Calculations on the band of the antisymmetric C-H stretch of CH3 bonded to O (6 modes per cell) at the reacting site after the step O-H* + Hf(OMe)4 → O-Hf(OMe)3* + MeOH on α-cristobalite SiO2(101) with 4.9 single silanols per nm² (1.6 nm² cell) with PBEsol (remark: not checked against measurements; the product may have lower forms) yield an infrared intensity (per cell, field normal to the surface) of 14 km/mol.
With PBEsol, we obtain for the band of the bend of OH bonded to Ga (the higher in wavenumber of 2 such; one mode per cell) on amorphous InGaZnO4 with 6.9 OH per nm² (1.2 nm² cell) (remark: not checked against measurements; one small patch, and a learned potential made the glass; rough, from few k-points) an infrared intensity (per cell, summed over both in-plane directions) of 92 km/mol.
Calculations on the band of the O-H stretch of weakly hydrogen-bonded OH bonded to Al (6 modes per cell) on AlN(10-10), with one OH on each top Al and one H on each top N (0.9 nm² cell) with r2SCAN+rVV10 (remark: not checked against measurements) yield an infrared intensity (per cell, field normal to the surface) of 85 km/mol.
With rev-vdW-DF2, we obtain for the band of the rock of NH2 bonded to Si (5 modes per cell) at the reacting site before the step N-H* + Hf(NMe2)4 → N-Hf(NMe2)3* + HNMe2 on β-Si$_{3}$N$_{4}$(0001) with surface densities of 6.0 nm⁻² for NH$_{2}$ and 6.0 nm⁻² for NH (1.5 nm² cell) (remark: not checked against measurements) an infrared intensity (per cell, field normal to the surface) of 3.2 km/mol.